HSE06, with r2SCAN's spin-orbit correction gives Sr8Bi6PaSbO24 (P-1) (wavelength: 580, thickness: 600, diameter: 10, bias: 0.5, gap: HSE06, bands: semilocal) a calculated energy gap of the photodiode's absorbing layer of 1.30 eV. HSE06, with r2SCAN's spin-orbit correction predicts that spinel CdAl2O4 (Fd-3m) (wavelength: 213, thickness: 1000, diameter: 30, bias: 2, gap: HSE06, bands: semilocal, hole mobility: 2) (remark: with an input set by hand) has a calculated energy gap of the photodiode's absorbing layer of 4.49 eV. HSE06, without spin-orbit coupling gives ordered Mg₀.₅Zn₀.₅O (I4₁/amd) (wavelength: 193, thickness: 1200, diameter: 40, bias: 3, gap: HSE06, bands: semilocal) a calculated energy gap of the photodiode's absorbing layer of 3.76 eV. HSE06, with r2SCAN's spin-orbit correction gives Bi₁₂SnO₂₀ (I23) (wavelength: 248, thickness: 2000, diameter: 50, bias: 3, gap: HSE06, bands: hse06) a calculated energy gap of the photodiode's absorbing layer of 3.33 eV.